Calculated properties

- AlN(101̄0), clean surface, band of the Si-N stretch of N bonded to three Al and Si (mixed with the symmetric Al-N stretch of N bonded to three Al and Si; skeletal bend at Al bonded to four N; one mode per cell) at the reacting site after the step SiMe3(NMe2) → SiMe3* + NMe2*, in-plane cell area of 0.9 nm²: r2SCAN+rVV10 (remark: the product may have lower forms) wave number (harmonic) 798 1/cm